{"formula": "RuAl (CsCl prototype), Σ5 (210)[001] symmetric tilt GB, P on Ru site", "case": "lowest-energy site, one solute atom per 1.19 nm²", "xc": "r2SCAN meta-GGA", "shortest P-Ru distance from the solute [Å]": 2.29, "shortest P-Al distance from the solute [Å]": 2.61, "Bader charge of the P solute [e]": -0.48, "Voronoi volume of the P solute [Å³]": 13.2}